First-principles data

| crystal | theory | remark | result |
|---|---|---|---|
| tetragonal PbTiO$_3$(100) on a GaAs(110) substrate | r²SCAN+rVV10 | - | work of separation per unit area 0.655 J/m^2; minimum distance across the interface d$_{min}$ 1.95 Å; interface dipole potential -0.270 eV |
| P63/mmc Be(0001) on F-43m ZnS(100), fit 2 | r²SCAN+rVV10 | this method failed a lab check: work of separation | work of separation per unit area 1.08 J/m^2 |
| Sr$_4$As$_2$O(001) on an AlInN$_2$(010) [wurtzite (10-10)] substrate | r²SCAN+rVV10 | - | work of separation per unit area 1.24 J/m^2; minimum distance across the interface d$_{min}$ 2.40 Å; interface dipole potential -1.36 eV |
| PbTe(100) on a RuSi(100) substrate | r²SCAN+rVV10 | - | work of separation per unit area 1.55 J/m^2; minimum distance across the interface d$_{min}$ 2.67 Å; interface dipole potential -0.159 eV |
| RuO$_2$(100) on a V$_3$Si(100) substrate | r²SCAN+rVV10 | - | work of separation per unit area 6.59 J/m^2; minimum distance across the interface d$_{min}$ 1.70 Å; Φ(RuO$_2$) − Φ(V$_3$Si) 2.02 eV |
| P3121 BaZnO2(0001) on Fd-3m MgAl2O4(111) | r²SCAN+rVV10 | - | work of separation per unit area 3.14 J/m^2; minimum distance across the interface d$_{min}$ 1.74 Å; interface dipole potential 1.57 eV |
| Fm-3m Au(100) on Fm-3m CaO(100), fit 2 | r²SCAN+rVV10 | this method failed a lab check: work of separation | work of separation per unit area 0.885 J/m^2 |
| Fm-3m RbCl(110) on I-42d CuGaS2(110) | r²SCAN+rVV10 | - | work of separation per unit area 0.319 J/m^2; minimum distance across the interface d$_{min}$ 2.29 Å; interface dipole potential -1.88 eV |
| Zn$_3$Mo$_2$O$_9$(10$\bar{2}$) on a ZnP$_2$(001) substrate | r²SCAN+rVV10 | - | work of separation per unit area 0.455 J/m^2; minimum distance across the interface d$_{min}$ 1.99 Å; interface dipole potential 0.352 eV |
| hexagonal GaN(10$\bar{1}$0) on an InS(101) substrate | r²SCAN+rVV10 | - | work of separation per unit area 1.49 J/m^2; minimum distance across the interface d$_{min}$ 2.22 Å; interface dipole potential -0.276 eV |
| C2/m Ta2Te3(20-1) on R-3m NaErS2(0001) | r²SCAN+rVV10 | this method failed a lab check: work of separation | work of separation per unit area 0.294 J/m^2 |
| GaAs(110) on a Ca$_2$SnO$_4$(101) substrate | r²SCAN+rVV10 | - | work of separation per unit area 0.962 J/m^2; minimum distance across the interface d$_{min}$ 1.89 Å; interface dipole potential 1.64 eV |
| P42/mnm MgSb2O6(101) on R-3c Al2O3(01-12) | r²SCAN+rVV10 | - | work of separation per unit area 1.53 J/m^2; minimum distance across the interface d$_{min}$ 1.81 Å; interface dipole potential 0.713 eV |
| CdF$_2$(111) on a CdCl$_2$(0001) substrate, lattice match 2 | r²SCAN+rVV10 | - | work of separation per unit area 0.230 J/m^2; minimum distance across the interface d$_{min}$ 2.90 Å; interface dipole potential 0.386 eV |
| Hf$_5$Ge$_3$(0001) on a trigonal La$_2$O$_3$(0001) substrate | r²SCAN+rVV10 | this method failed a lab check: work of separation | work of separation per unit area 1.81 J/m^2 |
| Ag(111) on a NiSi(111) substrate | r²SCAN+rVV10 | - | work of separation per unit area 2.40 J/m^2; minimum distance across the interface d$_{min}$ 2.45 Å; Φ(Ag) − Φ(NiSi) 0.0903 eV |
| NaCl(100) on a Bi$_2$TeO$_5$(100) substrate | r²SCAN+rVV10 | - | work of separation per unit area 0.378 J/m^2; minimum distance across the interface d$_{min}$ 2.47 Å; interface dipole potential 0.326 eV |
| Ac(100) on a LiF(100) substrate | r²SCAN+rVV10 | this method failed a lab check: work of separation | work of separation per unit area 0.312 J/m^2 |
| BaS(100) on an YPtSb(110) substrate | r²SCAN+rVV10 | - | work of separation per unit area 0.894 J/m^2; minimum distance across the interface d$_{min}$ 2.79 Å; interface dipole potential -1.05 eV |
| CaSe(100) on a Ba$_2$CaWO$_6$(001) substrate | r²SCAN+rVV10 | - | work of separation per unit area 1.17 J/m^2; minimum distance across the interface d$_{min}$ 2.26 Å; interface dipole potential 2.04 eV |
| Fm-3m KF(100) on P63mc InN(11-20) | r²SCAN+rVV10 | - | work of separation per unit area 0.474 J/m^2; minimum distance across the interface d$_{min}$ 2.19 Å; interface dipole potential -2.24 eV |
| P21/c HfO2(10-1) on P4/ncc Sr3SiO5(100), fit 2 | r²SCAN+rVV10 | - | work of separation per unit area 1.82 J/m^2; minimum distance across the interface d$_{min}$ 2.05 Å; interface dipole potential 1.44 eV |
| YSi(001) on a SrSnO$_3$(001) substrate | r²SCAN+rVV10 | this method failed a lab check: work of separation | work of separation per unit area 2.20 J/m^2 |
| CrO$_2$(110) on a Cu(110) substrate, lattice match 2 | r²SCAN+rVV10 | - | work of separation per unit area 2.14 J/m^2; minimum distance across the interface d$_{min}$ 1.86 Å; Φ(CrO$_2$) − Φ(Cu) 1.51 eV |